a-InGaZnO₄ (cooling rate 3 K/ps), Ga atom (bonded to 4 O at 1.81 to 1.88 Å), melt-quench model no. 2, without defects by r²SCAN with semicore states (remark: such values missed their lab check; a learned potential made the glass) -> quadrupole coupling C_Q of ⁷¹Ga 20.0 MHz